We ran transition-state theory on r2SCAN+rVV10 on a single Ti atom adsorbed on clean WC(0001) with W as the outermost layer (remark: this method missed its lab check on barriers) and found that its k_hop per path along the easiest direction (T = 25 °C) is 3.1e+09 s⁻¹, its k_hop per path along the easiest direction (T = 100 °C) is 1.2e+10 s⁻¹ and its k_hop per path along the easiest direction (T = 250 °C) is 5.4e+10 s⁻¹.
We ran RPBE on rescaled r2SCAN geometries on a suspended (112)-oriented film, 1.75 nm in thickness, of tetragonal niobium phosphide (I41md) (16 atomic layers, unlike faces with the top one Nb-terminated) (remark: this method missed its lab check on elements' work functions) and found that its WF (avg. of top and bottom faces) is 3.92 eV.
When a P interstitial defect in wurtzite gallium nitride (P63mc) (neutral, 1 unpaired electron) is calculated with GGA-PBEsol (remark: from a small supercell, whose images affect the defect strongly), the on-site IFC of P (softest axis) is 2.7 eV/Å², the on-site force constant of P along the intermediate principal axis is 28.7 eV/Å² and the on-site force constant of P along the stiffest direction is 41.9 eV/Å².
We ran RPBE//rev-vdW-DF2 on the reaction SiBrI* → SiI* + Br* on Si-terminated Mo5Si3(110) and found that its transition-state energy relative to the adsorbed reactant is 0.61 eV.
We ran r2SCAN+rVV10 on a free-standing (111) film of 10 cation layers cut from polar orthorhombic (Pca21) HfO2 (polar axis c, with 1 × (F⁻ added on the positive face and O replaced by F on the negative face) per 45 Å² cell) (remark: not checked against measurements) and found that its interlayer separation Δz between cation planes 1 and 2 (plane 1 at the positive polar surface) is 2.942 Å, its interlayer separation Δz between cation planes 2 and 3 (plane 1 at the positive polar surface) is 2.937 Å, its interlayer separation Δz between cation planes 3 and 4 (plane 1 at the positive polar surface) is 2.939 Å, its interlayer separation Δz between cation planes 4 and 5 (plane 1 at the positive polar surface) is 2.939 Å, its interlayer separation Δz between cation planes 5 and 6 (plane 1 at the positive polar surface) is 2.939 Å and its interlayer separation Δz between cation planes 6 and 7 (plane 1 at the positive polar surface) is 2.939 Å.
When Si-H bond oxidation by H2O2 in aqueous solution (Si cluster model SiH(SiH3)F-H) (3 further explicit waters, etchant at 1 mol/L, multistep oxidation) is calculated with B3LYP-D4/C-PCM (remark: this method missed its lab check), the increase in Gibbs energy at 25 °C across the pair of points setting the barrier in ωB97M-V is 96.6 kJ/mol.
We ran HSE06 on r2SCAN geometries on an In atom (neighbours O at 2.07, 2.08, 2.10 and 2.13 Å; nearest metal Zn at 3.12 Å; 2.37 Å from the defect) at an O vacancy with one H 2.4 Å away (charge 0; as H on metal; the missing O was bonded to 2 In and 1 Zn; the metals nearest to the vacant site are In at 1.8 Å, Zn at 1.8 Å, In at 2.4 Å, In at 3.1 Å and Zn at 3.7 Å) in amorphous oxide of In and Zn in the atomic ratio 1:2 (remark: not checked against measurements; a learned potential made the glass; this method's Ga and In couplings were 30 to 70% too small in two measured radicals; the isotropic part lacks core polarization; this form is never the stable one in HSE06) and found that its isotropic hyperfine constant A_iso of ¹¹⁵In is 58.8 MHz, its ¹¹⁵In hyperfine coupling tensor principal component (smallest in magnitude) is 55.1 MHz, its principal ¹¹⁵In hyperfine coupling constant of intermediate magnitude is 56.0 MHz and its ¹¹⁵In hyperfine coupling tensor principal component (largest in magnitude) is 65.4 MHz.
We ran PBEsol (partly with r2SCAN force constants) + T-matrix and Boltzmann transport on Ti on Mg's site in MgO (Fm-3m) (charge +1, 1 unpaired electron, no free-carrier scattering, 1e20 defects/cm³) (remark: the same calculation in r2SCAN missed its lab check on dopants that give free carriers; the defect's scattering is probably a little low; leaves out scattering by the defect's spin or reorientation; sensitive to a small gap between the defect's levels) and found that its κ_ph at room temperature for a 20 nm phonon-boundary scattering length is 18.2 W/(m·K), its κ_ph at room temperature for a 100 nm phonon-boundary scattering length is 29.3 W/(m·K) and its κ_ph at room temperature for a 1000 nm phonon-boundary scattering length is 39.4 W/(m·K).
We ran HSE06 on r2SCAN geometries on an O atom (bonded to 2 In and 1 Ga; to 3 In and 1 Ga without the defect; 2.37 Å from the defect) at an O vacancy (charge +2; the missing O was bonded to 2 In and 1 Ga; nearest metals Ga at 2.1 Å, In at 2.4 Å, In at 2.4 Å, Zn at 2.9 Å and In at 3.5 Å) in amorphous phase of In-Ga-Zn-O with 10:1:1 cation stoichiometry (remark: such values missed their lab check; a learned potential made the glass) and found that its ¹⁷O quadrupole coupling constant (C_Q) is 5.08 MHz.
When a parallel bilayer of CdI2 in AbC AbC stacking (sites lettered from the bottom, anions in capitals) is calculated with HSE06 on r2SCAN+rVV10 geometries (remark: not checked against measurements), the VB maximum at 0.18 of the Γ-to-M segment (upper vacuum level set to zero) is -6.905 eV, the layer-projected weight of the valence band maximum (VBM) on layer 1 from the bottom is 50 %, the layer-projected weight of the valence band maximum (VBM) on layer 2 from the bottom is 50 %, the conduction band edge at M with respect to the vacuum level above the slab is -3.575 eV, the CBM weight on layer 1 from the bottom is 50 % and the CBM weight on layer 2 from the bottom is 50 %.
We ran harmonic transition-state theory on RPBE//rev-vdW-DF2 on the elementary step Ru(CH3)Cl(CO)3* → RuCl(CO)3* + CH3* on RuAl(110) with mixed Al/Ru termination and found that its log10(k_1/s⁻¹), forward step, T = 200 °C is 3.5, its log10(k_1/s⁻¹), forward step, T = 300 °C is 5.2, its log10(k_1/s⁻¹), forward step, T = 400 °C is 6.4 and its log10 of the reverse reaction rate per site in s⁻¹ at unit coverages and 300 °C is 5.3.
We ran HSE06 on r2SCAN geometries on BAs (F-43m) (under a constant hydrostatic pressure of 8 GPa, in shear on (111) along [11-2], other stresses relaxed, stress and strain counted from the hydrostatic state) (remark: on a coarse k-mesh that may miss the band edges) and found that its band-gap energy at the highest point of the r2SCAN stress–strain curve is 0.00 eV.
We ran optB88-vdW//rev-vdW-DF2 on the reaction Ir(acac)(CO)2* → Ir(CH3C(O)CC(CH3)O)(CO)2* + H* on Ir(111) precovered with 15.5 Zn per nm² (1.61 nm² cell, acac: acetylacetonate) (remark: the same calculation in rev-vdW-DF2 missed its lab check on clean surfaces' barriers; it binds differently on the clean surface) and found that its transition-state destabilization relative to the clean surface, both energies referenced to the gas (positive = less stable) is 3.69 eV.
We ran r²SCAN on an O atom (bonded to 1 In and 2 Ga; 3.96 Å from the defect) at interstitial H (charge -1; as a hydroxyl; nearest metals Ga at 2.5 Å, In at 2.6 Å, Ga at 2.8 Å, In at 2.9 Å and Ga at 2.9 Å) in amorphous oxide of In and Ga in the atomic ratio 1:2 (remark: such values missed their lab check; a learned potential made the glass; metals trap two of the electrons, and in HSE06 such forms are almost never as stable as charge +1; includes a lasting rearrangement of the glass) and found that its ¹⁷O quadrupole coupling constant (C_Q) is 5.22 MHz and its quadrupolar asymmetry is 0.59.
We ran ωB97M-V//r2SCAN+rVV10 on α-quartz SiO2(10-10) with 7.6 vicinal silanols per nm² and adsorbed PH3 (coverage 0.76 per nm², intact) (remark: the same calculation in r2SCAN+rVV10 missed its lab check) and found that its binding energy to the surface (negative if bound) is -0.30 eV.
We ran rev-vdW-DF2 on the band of the symmetric Mo-O stretch of O bonded to Mo and two Sn (one mode per cell) at the reacting site after the step MoO2Cl2 → MoO2Cl* + Cl* on pristine rutile SnO2(110) surface (1.3 nm² cell) (remark: not checked against measurements; the product may have lower forms) and found that its IR intensity per cell with the field normal to the surface is 44 km/mol.
We ran PBEsol with a finer k-mesh on r2SCAN+rVV10 geometries on a ferroelectric o-phase (Pca21) Hf0.5Zr0.5O2 (001) layer between two grounded Ta-terminated TaN (111) contacts (8 cation planes thick, ordered alloy, rock-salt TaN strained to fit the film, abrupt single-domain model, polarization counted from cubic fluorite, with 1/2 N added for each outermost cation at its top interface, polarized toward the top interface) (remark: the same calculation in HSE06 missed its lab check; an electrode reconstructed; the film became distorted at an interface) and found that its n-type SBH (polarization away from the interface) is 0.89 eV, its electron Schottky barrier height with polarization pointing toward the interface is 0.76 eV, its Φ_p (P pointing away from the interface) is 3.13 eV and its Schottky barrier for holes Φ_Bp (P toward the contact) is 3.26 eV.
We ran HSE06 on r2SCAN geometries on an O atom (bonded to 1 In and 2 Ga; 3.39 Å from the defect) at interstitial H (charge -1; as a hydroxyl; nearest metals Ga at 2.3 Å, Zn at 2.5 Å, Zn at 3.0 Å, In at 3.2 Å and Zn at 3.4 Å) in amorphous In-Ga-Zn oxide (In:Ga:Zn = 1:3:2) (remark: such values missed their lab check; a learned potential made the glass; metals trap two of the electrons, and in HSE06 such forms are almost never as stable as charge +1) and found that its ¹⁷O quadrupole coupling constant (C_Q) is -4.02 MHz.
We ran r2SCAN-D4/SMD//B3LYP-D4 on the reaction Si(OH)3-OSn(OH)3 + H2O (aqueous Si–O cleavage, Sn silicate cluster model) (3 further explicit waters, in pure water, associative path) (remark: this method missed its lab check; the metal has fewer neighbors than in many solids, so may react far more easily than its film; the metal may hold too few waters; forms with a further bridge, which can be much lower, were left out) and found that its overall free-energy barrier ΔG‡ (25 °C, largest climb from the reactants or any earlier minimum) is 61.6 kJ/mol and its decadic logarithm of the Eyring–Polanyi rate per bond in s⁻¹ at 25 °C in neat water is 2.0.
When the band of the N-H stretch of hydrogen-bonded NH bonded to two Si (one mode per cell) at the reacting site after the step N-HfCl(NH2)2* + NH3 → N-Hf(NH2)3* + HCl (earlier: HfCl4 binds at N-H and loses Cl as HCl, then NH3 replaces the grafted group's Cl with NH2, releasing HCl (twice)) on β-Si3N4(0001) with 6.0 NH2/nm² and 6.0 NH/nm² (1.5 nm² cell) is calculated with r2SCAN+rVV10 (remark: not checked against measurements; the product may have lower forms), the IR intensity per cell with the field normal to the surface is 20 km/mol.
We ran r2SCAN on HSE06 geometries on a Li dopant on a Ga site adjacent to an Al dopant on a Ga site in beta-gallium oxide (charge 0, spin 1, on the Ga site with 4 O at a mean 1.84 Å and the Ga site with 6 O at a mean 2.00 Å, about C1 symmetry, nucleus: Ga with 4 O at 1.81 to 1.90 Å, 4.69 Å from the atom with the most spin) and found that its C_Q(⁶⁹Ga) is -21.5 MHz and its net spin within the atom's Voronoi cell is -0.007 electrons.
When a vacancy of O next to interstitial H in anatase TiO2 (I41/amd) (charge +1, C2v symmetry) is calculated with r²SCAN (remark: the H fills the vacancy), the average H–Ti bond length (3 bonds of the defect H, 72-site supercell, single k-point) is 2.045 Å and the net spin magnetic moment is 0 Bohr magnetons.
When an ordered monolayer of the alkyne C20H38 (R-C≡CH → RCC* + ½ H2, R = octadecyl) on Rh(111) (clean surface) (4.6 molecules per nm², 2 per cell) is calculated with BEEF-vdW on rev-vdW-DF2 geometries (remark: not checked against measurements), the grafting energy per molecule from the vapour onto the ungrafted surface (favourable when negative) is -2.68 eV and the substrate workfunction (WF) before SAM deposition is 5.36 eV.
We ran r²SCAN on a Li dopant on a B site in cubic boron nitride (F-43m) and found that its shortest Li–N bond length, q = +1 is 1.77 Å, its off-center displacement of Li (charge state +1) is 0.06 Å, its shortest Li–N bond length, q = -1 is 1.71 Å and its off-center displacement of Li (charge state -1) is 0.04 Å.
We ran optB88-vdW//rev-vdW-DF2 on Ru(CH2CHCHCH2) on O-precovered Ru(10-15) (8.9 O/nm²) (1.35 nm² cell) (remark: the same calculation in rev-vdW-DF2 missed its lab check on clean surfaces; the layer rearranges into a higher form than its reference, and a lower one may exist; the search may have missed a lower arrangement of the layer; it binds differently on the clean surface) and found that its adsorption energy relative to that on the clean surface (positive = destabilized) is 1.23 eV.
When a Sc dopant on a Bi site in rhombohedral bismuth selenide is calculated with DD-RSH-CAM, the shortest Sc–Se bond length, q = 0 is 2.72 Å and the off-center displacement of Sc (charge state 0) is 0.22 Å.
We ran r2SCAN+rVV10 on rocksalt-structured GaN with 16.7% of its cation sites taken by Mg and 8.33% by Ta (stress-free, one quasi-random Ga36Mg8Ta4N48 cell) and found that its mean Bader charge on Ga atoms is 1.74 e, its mean Bader charge on Ta atoms is 2.65 e, its mean Bader charge on Mg atoms is 1.72 e and its mean Bader charge on N atoms is -1.81 e.
We ran PBEsol on HSE06 geometries on an O interstitial defect adjacent to a F interstitial defect in zinc-blende SiGe (an ordered alloy, charge 0, spin 1/2, about Cs symmetry, nucleus: F with 1 Si at 1.69 Å, part of the defect, 4.48 Å from the atom with the most spin) (remark: this charge is never the stable one; sensitive to the k-mesh; in a test radical the isotropic part was over 25% off the all-electron value) and found that its ¹⁹F isotropic hfc constant is 8.62 MHz and its anisotropic hf coupling A_aniso of ¹⁹F (A∥ = A_iso + 2A_aniso) is 12.4 MHz.
When an Ag substitutional in diamond cubic silicon (charge +1, spin 1, about Cs symmetry, nucleus: Si with 4 Si at 2.35 to 2.36 Å, 6.79 Å from the atom with the most spin, mean of 5 alike) is calculated with DD-PBE0 on HSE06 geometries (remark: the ground state is unsure), the net spin within the atom's Voronoi cell is 0.032 electrons.
When an O atom (bonded to 2 Ga and 2 Zn; 3.41 Å from the defect) at an O vacancy holding one H (charge +1; as H on metal; the missing O was bonded to 1 In and 3 Zn; nearest metals Zn at 1.9 Å, Zn at 2.3 Å, Zn at 2.5 Å, In at 2.8 Å and Zn at 3.8 Å) in amorphous In-Ga-Zn oxide (In:Ga:Zn = 2:1:2) is calculated with r²SCAN (remark: not checked against measurements; a learned potential made the glass; without the cell's charged background, about 0.2 eV higher per unit of positive charge; with the core hole its sign may differ), the initial-state ΔBE(O 1s) vs. the O mean in the defect-free film is -0.45 eV and the initial-state contribution to the O 1s binding energy shift, referenced to the same atom with no defect present is -0.05 eV.
We ran GGA-PBEsol on Be/Hf co-substituted wurtzite GaN with cation-site fractions of 16.7% Be and 16.7% Hf (stress-free, one quasi-random Ga32Be8Hf8N48 cell) (remark: the same calculation in r2SCAN+rVV10 missed its lab check) and found that its optical dielectric constant normal to the c-axis is 6.25 and its electronic contribution-only relative permittivity ε_∞,33, 3 ∥ c is 6.48.
We ran ωB97M-V on a saddle from the learned potential OrbMol-v2 on the gas-phase oxidative addition Ir(C2H4)Cp + Cl2 → Ir(C2H4)CpCl2 (remark: not checked against measurements; DFT didn't confirm this saddle) and found that its relative electronic energy ΔE of the singlet TS (separated reactants as zero) is -124.1 kJ/mol.